Computed values

formula & system & functional & remark & O 1s binding energy shift in the initial-state approximation, relative to the O mean in the pristine film [eV] & initial-state O 1s core-level binding energy shift relative to the same atom in the defect-free structure [eV] \\
\hline
amorphous Ga-Zn oxide (Ga:Zn = 5:1) & O atom (bonded to 1 Ga and 2 Zn; to 2 Ga and 1 Zn without the defect; 2.34 Å from the defect) at interstitial H (charge -1; as a hydroxyl; nearest metals Ga at 2.4 Å, Ga at 2.4 Å, Zn at 2.9 Å, Ga at 2.9 Å and Ga at 3.3 Å) & r2SCAN & not checked against measurements; a learned potential made the glass; metals trap two of the electrons, and in HSE06 such forms are almost never as stable as charge +1; without the cell's charged background, about 0.2 eV higher per unit of positive charge; with the core hole its sign may differ & -0.53 & -0.91 \\